Crystal	System	Theory	Fermi contact hyperfine coupling a_iso of ¹⁷O [MHz]	Anisotropic ¹⁷O hyperfine coupling constant b (A∥ = a + 2b) [MHz]	¹⁷O nuclear quadrupole coupling e²Qq/h [MHz]	Asymmetry parameter of the electric-field-gradient (EFG) tensor	net unpaired spin inside the atomic Voronoi polyhedron [electrons]	Ns↑ − Ns↓ in the atom's PAW sphere [electrons]
corundum (Al2O3)	N–Si defect pair (NO–SiAl), charge +1, spin 1/2, about C1 symmetry, nucleus: O with 4 Al at 1.85 to 2.02 Å, 2.69 Å from the atom with the most spin	HSE06	-10.3	-5.68	2.41	0.51	0.032	0.001